Crystal	Space group	System	Theory	Remark	Result
AlBNP	P3m1, trigonal	-1% strain applied along the [1$\bar{1}$00] axis	r²SCAN	-	lowest optical phonon frequency at Γ (imaginary shown as negative) 193.2 1/cm; average lattice thermal conductivity at 300 K 217.5 W/(m·K); κ$_L$ perpendicular to c at 300 K 255.3 W/(m·K); c-axis component of the lattice thermal conductivity tensor at 300 K 141.7 W/(m·K); average κ$_L$ at 300 K (isotopically pure) 223.2 W/(m·K)
PbBe$_4$SSe$_4$	I$\bar{4}$m2, tetragonal	-	HSE06	-	calculated minimum direct energy gap 1.498 eV
HfSn$_3$S$_3$Se$_5$	P3m1, trigonal	+0.5% strain applied along the [11$\bar{2}$0] axis	SevenNet-0+D3(BJ) (machine-learned potential)	-	strain energy 0.144 meV per atom; tension-positive uniaxial stress 0.382 GPa
BaZnO$_2$ (barium zinc oxide)	P3$_1$21, trigonal	-2% strain applied along the [1$\bar{1}$00] axis	optB88-vdW	-	calculated minimum direct energy gap 2.359 eV
NiAs-type SnCu	-	-2.4% isotropic strain within the (10$\bar{1}$0) plane	HSE03	doubtful: the k-mesh, or the interpolation on it, may be too coarse	DOS near E$_F$ (about ±0.2 eV) 0.272 states/eV per atom; Fermi velocity averaged over the Fermi surface 12.75 10⁵ m/s
HfSSe	P3m1, trigonal	-	LDA	-	DOS near E$_F$ (about ±0.4 eV) 0.298 states/eV per atom
hexagonal MnCoGe	P63/mmc	-3% uniaxial strain along [11-20]	r²SCAN	without LO-TO splitting	highest-frequency Γ mode without LO–TO splitting 299 1/cm
Sr$_4$PBiO	I4mm, tetragonal	-	optPBE-vdW	-	electron effective mass m* 0.26 mₑ
WMoSi$_2$C$_4$	P3m1, trigonal	-	optB88-vdW	-	cell volume per atom 11.6 Å³ per atom
HgMn$_4$S$_2$Te$_3$	R3m, rhombohedral	with the lattice vectors of HgZn$_4$S$_2$Te$_3$	optB86b-vdW	-	calculated energy band gap 0.00 eV
AgHg2InS4	I-42m	+2% uniaxial strain along [001]	LDA	-	lowest optical phonon frequency at Γ (imaginary shown as negative) 20.41 1/cm
Al$_2$PAs	R$\bar{3}$m, rhombohedral	(0001) biaxial strain, ε$_∥$ = +2.4%, ε$_⊥$ = 0	rVV10	-	DOS near E$_F$ (about ±0.2 eV) 0.374 states/eV per atom
CdZn$_2$S$_2$Te	P3m1, trigonal	-	PET-OMat-S (machine-learned potential)	-	lowest optical phonon frequency at Γ (imaginary shown as negative) 41.29 1/cm; average lattice thermal conductivity at 300 K 6.403 W/(m·K); κ$_L$ perpendicular to c at 300 K 6.419 W/(m·K); c-axis component of the lattice thermal conductivity tensor at 300 K 6.370 W/(m·K); average κ$_L$ at 300 K (isotopically pure) 6.581 W/(m·K)
Y$_2$PtN$_2$	I4/mmm, tetragonal	-	r²SCAN	-	DOS near E$_F$ (about ±0.2 eV) 0.061 states/eV per atom
double perovskite strontium aluminum tantalate	-	-	r2SCAN+D3(BJ)	-	ΔE$_f$ -3.43 eV/atom
Sr$_2$Al$_2$Si$_2$P$_3$N$_3$	P1, triclinic	-	PBEsol	-	ΔE$_f$ -0.91 eV/atom